First-principles data

With PET-MAD-S 1.6 (machine-learned potential), we obtain for Rb₄BeP₂ (R-3m, rhombohedral) an elastic stiffness constant C44 of 4.56 GPa, a Poisson's ratio ν_H in the Hill approximation of 0.323, a v_L (polycrystal) of 3.124 km s⁻¹, a transverse wave speed c_T in a polycrystalline solid of 1.597 km s⁻¹ and a Debye characteristic temperature from elastic data of 161.6 K.